First-principles data

Formula	System	Method	Remark	Hf 4f7/2 BE (vs. E_vac of the adsorbate-free surface, one-point calibration to experiment) [eV]
bare, unpassivated (001) surface of the monoclinic polymorph of HfO2	surface Hf atom (bonded to 6 O and H; 1.2 Å below the adsorbate-free surface's top heavy atom) beside intact adsorbed trisilylamine, surface concentration Γ = 0.95 nm⁻²	r2SCAN ΔSCF on r2SCAN+rVV10 geometries	its lab check passed, but had no case like this; the surface is metastable, as it has a lower form; its calibration, in a metal, may not carry over; at best metastable, as a reacted form is lower; a bond of the surface opens; less sure for a transition metal in a compound	22.18
AlN(0001) with 75% OH and 25% H2O on the top-layer Al sites	Hf atom (in C8H26HfN4; bonded to 4 N, and to O of the surface) of reacted Hf(NMe2)4 (turned into C8H26HfN4 (with H2 from the slab, on O)), surface concentration Γ = 1.00 nm⁻²	HSE06 ΔSCF on r2SCAN+rVV10 geometries	its lab check passed, but had no case like this; the slab has an unscreened polarization field; the surface is metastable, as it has a lower form; the slab's own field lowers the top's lines by roughly 0.55 eV against the substrate's; its calibration, in a metal, may not carry over; other products may be lower; less sure for a transition metal in a compound	22.08
adsorbate-free 4H-SiC(11-20) surface	Hf atom (bonded to 4 Cl, and to C of the surface) of intact adsorbed HfCl4, surface concentration Γ = 0.93 nm⁻²	r2SCAN ΔSCF on r2SCAN+rVV10 geometries	its lab check passed, but had no case like this; its calibration, in a metal, may not carry over; less sure, as electrons probably drifted into a level that the hole pulls down; less sure for a transition metal in a compound	22.63
OH/H-terminated Si(100)-(2×1) (one of each per dimer, all OH on the same side of the dimer row)	Hf atom (in C16H41HfN4; bonded to 4 N, and to O of the surface) of reacted Hf(NEt2)4 (turned into C16H41HfN4 (with H from the slab, on O)), surface concentration Γ = 0.42 nm⁻²	HSE06 ΔSCF on r2SCAN+rVV10 geometries	its lab check passed, but had no case like this; the surface is metastable, as it has a lower form; its calibration, in a metal, may not carry over; other products may be lower; less sure for a transition metal in a compound	20.17
β-Si3N4(0001) with 6.0 F and 6.0 NH per nm²	Hf atom (bonded to 4 F, and to F of the surface) of intact adsorbed HfF4, surface concentration Γ = 0.67 nm⁻²	HSE06 ΔSCF on r2SCAN+rVV10 geometries	its lab check passed, but had no case like this; its calibration, in a metal, may not carry over; less sure for a transition metal in a compound	23.84
(-111) face of monoclinic-phase ZrO2 hydroxylated to 2.3 terminal and 2.3 bridging OH nm⁻² with 2.3 coadsorbed H2O nm⁻²	Hf atom (in C9H24HfN3; bonded to 3 N, and to 3 O of the surface) of the adsorbed product of the step O-H* + Hf(NEtMe)4 → O-Hf(NEtMe)3* + HNEtMe, surface concentration Γ = 0.75 nm⁻²	HSE06 ΔSCF on r2SCAN+rVV10 geometries	its lab check passed, but had no case like this; its calibration, in a metal, may not carry over; the product may have lower forms; less sure for a transition metal in a compound	20.51
α-Al2O3 (0001) (hydroxylated, bridging OH: 15.3 nm⁻²)	Hf atom (in Cl2Hf; bonded to 2 Cl, and to 3 O of the surface) of the adsorbed product of the step O-H* + O-HfCl3* → (O)2HfCl2* + HCl (earlier: HfCl4 binds at O-H and loses Cl as HCl), surface concentration Γ = 0.73 nm⁻²	r2SCAN ΔSCF on r2SCAN+rVV10 geometries	its lab check passed, but had no case like this; its calibration, in a metal, may not carry over; the product may have lower forms; less sure for a transition metal in a compound	20.70